Calculated properties

| formula | symmetry | system | theory | remark | result |
|---|---|---|---|---|---|
| breithauptite (NiSb) | P63/mmc | at 20 GPa | r²SCAN | - | phonon-limited resistivity at 300 K 5.5 μΩ cm |
| Br1 K1 O3 | R3m, no. 160 | - | GGA-PBEsol | without LO-TO splitting | top optical phonon 770 cm-1 |